Al₂SeS₂ [Cc]; r²SCAN; mean atomic volume 23 Å3/atom
WTiO₄ [I4₁md]; GGA-PBEsol; mean atomic volume 11 Å3/atom
EuCuGa₂ [Cmcm]; r²SCAN; mean atomic volume 20 Å3/atom
CuCd₂GaSe₄ [Pmn2₁]; GGA-PBEsol; mean atomic volume 25 Å3/atom